DFT results

Calculations on NH$_4$Ni(HCO$_2$)Cl$_2$ in C2/c, no. 15 with r2SCAN+U+rVV10 yield a Ni quadrupolar coupling constant C$_Q$ (absolute value) of 11.4 MHz, a highest-frequency Ni NQR line of 5.69 MHz, an EFG tensor eigenvalue V$_{zz}$ for C of 4.22 ×10²¹ V/m², an EFG asymmetry (C) of 0.67, an EFG tensor eigenvalue V$_{zz}$ for O of -10.9 ×10²¹ V/m² and an EFG asymmetry (O) of 0.78.
Calculations on LuGaTeO$_6$ in P312, no. 149 with r²SCAN yield a Ga quadrupolar coupling constant C$_Q$ (absolute value) of 8.14 MHz, a highest-frequency Ga NQR line of 4.07 MHz, an EFG tensor eigenvalue V$_{zz}$ for Te of 2.27 ×10²¹ V/m², an EFG asymmetry (Te) of 0.00, an EFG tensor eigenvalue V$_{zz}$ for O of 9.92 ×10²¹ V/m² and an EFG asymmetry (O) of 0.84.
Calculations on Na$_2$La$_2$Ti$_3$O$_{10}$ in I4/mmm, no. 139 with r²SCAN yield a La quadrupolar coupling constant C$_Q$ (absolute value) of 11.4 MHz and a highest-frequency La NQR line of 2.43 MHz.
With r²SCAN, we obtain for SrRuZnGa$_2$ in P4/mmm, no. 123 a Ru quadrupolar coupling constant C$_Q$ (absolute value) of 9.93 MHz, a highest-frequency Ru NQR line of 2.98 MHz, an EFG tensor eigenvalue V$_{zz}$ for Zn of -14.0 ×10²¹ V/m², an EFG asymmetry (Zn) of 0.00, a Zn quadrupolar coupling constant C$_Q$ (absolute value) of 41.3 MHz and a highest-frequency Zn NQR line of 12.4 MHz.
Calculations on Ca2AuGe in P4/mmm with r²SCAN yield a Ge quadrupolar coupling constant C$_Q$ (absolute value) of 50.8 MHz and a highest-frequency Ge NQR line of 8.47 MHz.
With r²SCAN, we obtain for NiZnSn in P4/nmm, no. 129 a Zn quadrupolar coupling constant C$_Q$ (absolute value) of 3.90 MHz, a highest-frequency Zn NQR line of 1.17 MHz, an EFG tensor eigenvalue V$_{zz}$ for Sn of -10.1 ×10²¹ V/m² and an EFG asymmetry (Sn) of 0.01.
With r2SCAN+rVV10, we obtain for C28H28Br2N2O12 in P-1 a Br quadrupolar coupling constant C$_Q$ (absolute value) of 574 MHz and a highest-frequency Br NQR line of 288 MHz.
Calculations on CaLaGe$_3$ in Cmcm, no. 63 with r²SCAN yield a La quadrupolar coupling constant C$_Q$ (absolute value) of 35.5 MHz and a highest-frequency La NQR line of 7.51 MHz.
Calculations on Sr2NiRhGe2 in Ibam with r2SCAN+rVV10 yield a Ni quadrupolar coupling constant C$_Q$ (absolute value) of 6.76 MHz, a highest-frequency Ni NQR line of 3.85 MHz, an EFG tensor eigenvalue V$_{zz}$ for Rh of 2.07 ×10²¹ V/m², an EFG asymmetry (Rh) of 0.77, an EFG tensor eigenvalue V$_{zz}$ for Ge of 2.72 ×10²¹ V/m² and an EFG asymmetry (Ge) of 0.12.
With r2SCAN+U, we obtain for eldfellite-type NaV(SO$_4$)$_2$ a V quadrupolar coupling constant C$_Q$ (absolute value) of 9.31 MHz, a highest-frequency V NQR line of 1.82 MHz, an EFG tensor eigenvalue V$_{zz}$ for S of -3.08 ×10²¹ V/m², an EFG asymmetry (S) of 0.06, a S quadrupolar coupling constant C$_Q$ (absolute value) of 5.17 MHz and a highest-frequency S NQR line of 2.59 MHz.
Calculations on CaNi$_2$RhB in P4/mmm, no. 123 with r²SCAN yield a B quadrupolar coupling constant C$_Q$ (absolute value) of 0.133 MHz and a highest-frequency B NQR line of 0.066 MHz.
With r²SCAN, we obtain for Ga$_2$MoO$_6$ in P4$_2$/mnm, no. 136 a Mo quadrupolar coupling constant C$_Q$ (absolute value) of 1.78 MHz and a highest-frequency Mo NQR line of 0.476 MHz.
With r²SCAN, we obtain for Sr$_2$CaZn$_3$Sn$_4$ in P-4m2, no. 115 a Ca quadrupolar coupling constant C$_Q$ (absolute value) of 1.86 MHz and a highest-frequency Ca NQR line of 0.399 MHz.
With r²SCAN, we obtain for CoNiSb6 in C2/m a Ni quadrupolar coupling constant C$_Q$ (absolute value) of 6.87 MHz and a highest-frequency Ni NQR line of 3.49 MHz.
Calculations on Ni2Cu5Ga in Pbam with r²SCAN yield a Ga quadrupolar coupling constant C$_Q$ (absolute value) of 18.0 MHz and a highest-frequency Ga NQR line of 8.98 MHz.
Calculations on Y$_4$GaSbS$_9$ in Aea2, no. 41 with r²SCAN yield a Sb quadrupolar coupling constant C$_Q$ (absolute value) of 337 MHz and a highest-frequency Sb NQR line of 94.4 MHz.